Computed values

Formula & Functional & Remark & Binding energy E$_{b}$ of the 3d5/2 level of interior zirconium approximately 5 Å deep (with respect to the vacuum level, aligned to one measured peak) [eV] \\
\hline
ZrO$_{2}$(-111) (monoclinic, hydroxylated, bridging OH at 4.5 nm⁻²) & PBEsol ΔSCF on r2SCAN+rVV10 geometries & its lab check passed, but had no case like this; its calibration, in a metal, may not carry over & 185.78 \\